DFT results

Within DD-r²SCAN, a pair made of interstitial O and H in an interstitial position in monoclinic HfO₂ [P2₁/c, monoclinic] (total spin moment of 0 μB in the +1 charge state and 1 μB in the 0 charge state, with a metastable structure in the 0 charge state) (remark: one charge is never the lowest (negative U)) is found to have a donor level (0/+) above Ev of 2.89 eV and a donor level (0/+) below Ec of 3.69 eV. Within LAK on r²SCAN geometries, a Ga atom (bonded to 5 O at 1.90 to 2.04 Å) in a-InGaO (In:Ga = 1:5) (quenched structure 7, no defects) (remark: such values missed their lab check; a learned potential made the glass) is found to have a ⁷¹Ga quadrupolar coupling constant C_Q of 22.3 MHz.